Computed values

[rev-vdW-DF2] NbW2CN2 (Cm, no. 8), Cm ordering, 67% unlike pairs (remark: doubtful: it includes the strain energy of another functional's geometry): relative energy E_rel (reference: Pm ordering) = 10.41 meV atom⁻¹
[DFT (LDA)] ordered GeS0.25Se0.75 (P-1, no. 2) (remark: doubtful: it includes the strain energy of another functional's geometry): relative energy E_rel (reference: Pm ordering) = -0.402 meV atom⁻¹
[PBE+D3(BJ)] AlInAsSb (Ima2, no. 46), chemically ordered, Ima2 (remark: doubtful: it includes the strain energy of another functional's geometry): relative energy E_rel (reference: Pm ordering) = -4.040 meV atom⁻¹
[PET-OMAD-S (machine-learned potential)] ordered Sn0.25Ge0.75C (R-3m, no. 166): relative energy E_rel (reference: Pm ordering) = 23.73 meV atom⁻¹
[hybrid DFT (HSE06)] MoHfO5 (Cm, no. 8), Cm ordering, 71% unlike pairs (remark: doubtful: it includes the strain energy of another functional's geometry): relative energy E_rel (reference: Pm ordering) = -52.80 meV atom⁻¹
[r2SCAN+rVV10] Sn4SSe3 (P-1) (remark: doubtful: the k-mesh, or the interpolation on it, may be too coarse): relative energy E_rel (reference: Pm ordering) = -0.741 meV atom⁻¹
[GFN1-xTB (tight binding)] Ga3AlAs4 (Cc): relative energy E_rel (reference: Pm ordering) = -0.339 meV atom⁻¹
[DFT (PBE)] In2GaAlSb4 (Pmm2): relative energy E_rel (reference: Pm ordering) = 3.535 meV atom⁻¹
[PET-OMat-S (machine-learned potential)] NbTa2CN2 (Cm, no. 8), Cm ordering, 44% unlike pairs: relative energy E_rel (reference: Pm ordering) = -1.780 meV atom⁻¹
[DFT (LDA)] ordered Ga0.25Al0.75N (Cm, no. 8), Cm ordering, 42% unlike pairs (remark: doubtful: it includes the strain energy of another functional's geometry): relative energy E_rel (reference: Pm ordering) = 0.442 meV atom⁻¹
[PW91] Ga4Sb3Bi (Cc, no. 9) (remark: doubtful: it includes the strain energy of another functional's geometry): relative energy E_rel (reference: Pm ordering) = 0.187 meV atom⁻¹
[WC] TaSbO5 (P1, no. 1), P1 ordering, 67% unlike pairs (remark: doubtful: it includes the strain energy of another functional's geometry): relative energy E_rel (reference: Pm ordering) = -21.85 meV atom⁻¹
[MACE-MPA-0 (machine-learned potential)] Mg4SSe3 (Cc): relative energy E_rel (reference: Pm ordering) = -0.159 meV atom⁻¹
[PET-MAD-S 1.6 (machine-learned potential)] ordered Hf0.25Ti0.75Si (P2_1/m, no. 11), P21/m ordering, 30% unlike pairs: relative energy E_rel (reference: Pm ordering) = 0.901 meV atom⁻¹
[PBE+D3(BJ)] ordered TaS0.5Se1.5 (R3m, no. 160): relative energy E_rel (reference: Pm ordering) = -0.431 meV atom⁻¹
[AM05] ordered W0.375Mo0.625N (Pmm2, no. 25), Pmm2 ordering, 56% unlike pairs (remark: doubtful: it includes the strain energy of another functional's geometry): relative energy E_rel (reference: Pm ordering) = -0.393 meV atom⁻¹
[PET-OMAD-S+D3(BJ) (machine-learned potential)] Al2In2SbPAs2 (P1, no. 1), P1 ordering, 56% unlike pairs: relative energy E_rel (reference: Pm ordering) = 3.615 meV atom⁻¹
[DFT (LDA)] Ga2InAlP3As (Imm2, no. 44) (remark: doubtful: it includes the strain energy of another functional's geometry): relative energy E_rel (reference: Pm ordering) = -0.156 meV atom⁻¹
[PET-MAD-S 1.6 (machine-learned potential)] TaHfC2 (P2/m, no. 10), chemically ordered, P4/mmm: relative energy E_rel (reference: Pm ordering) = 17.14 meV atom⁻¹
[DFT (PBEsol)] NbTaO5 (P1, no. 1), P1 ordering, 33% unlike pairs (remark: doubtful: the cell may not be fully relaxed): relative energy E_rel (reference: Pm ordering) = 0.540 meV atom⁻¹
[DFT (PBE)] ScInAl2N4 (P1), P1 order with 56% unlike pairs: relative energy E_rel (reference: Pm ordering) = -8.457 meV atom⁻¹
[DFT (PBEsol)] MoSeTe (C2/m, no. 12) (remark: doubtful: it includes the strain energy of another functional's geometry): relative energy E_rel (reference: Pm ordering) = 9.147 meV atom⁻¹
[DFT (PBE)] ordered Al0.5Ga0.5As (Cm, no. 8) (remark: doubtful: it includes the strain energy of another functional's geometry): relative energy E_rel (reference: Pm ordering) = -0.205 meV atom⁻¹
[r2SCAN+rVV10] In2SeS (Pnma) (remark: doubtful: it includes the strain energy of another functional's geometry): relative energy E_rel (reference: Pm ordering) = 0.584 meV atom⁻¹
[LDA+U] CaPbZrTiO6 (Aem2) (remark: doubtful: it includes the strain energy of another functional's geometry): relative energy E_rel (reference: Pm ordering) = -3.544 meV atom⁻¹
[PBE+D3(BJ)] Bi3SbTe6 (R-3m, no. 166): relative energy E_rel (reference: Pm ordering) = -0.037 meV atom⁻¹
[DFT (PBE)] ordered Mg0.5Zn0.5O (Pmm2, no. 25), chemically ordered, Pmm2 (remark: doubtful: it includes the strain energy of another functional's geometry): relative energy E_rel (reference: Pm ordering) = 4.117 meV atom⁻¹
[BLYP] Cd2SSe (Pmc21), Pmc21 order with 25% unlike pairs: relative energy E_rel (reference: Pm ordering) = 1.448 meV atom⁻¹
[optB86b-vdW] AlScB2N4 (P1, no. 1), P1 ordering, 67% unlike pairs (remark: doubtful: it includes the strain energy of another functional's geometry): relative energy E_rel (reference: Pm ordering) = -233.1 meV atom⁻¹
[hybrid DFT (HSE06)] CdMgHg2STe3 (Pmm2) (remark: doubtful: it includes the strain energy of another functional's geometry): relative energy E_rel (reference: Pm ordering) = -26.98 meV atom⁻¹
[PBEsol+D3(BJ)] Bi2Sb2Se3STe2 (Cm, no. 8) (remark: doubtful: it includes the strain energy of another functional's geometry): relative energy E_rel (reference: Pm ordering) = -0.993 meV atom⁻¹
[MACE-MPA-0 (machine-learned potential)] NbZr2CN2 (Cm, no. 8), Cm ordering, 56% unlike pairs: relative energy E_rel (reference: Pm ordering) = -1.328 meV atom⁻¹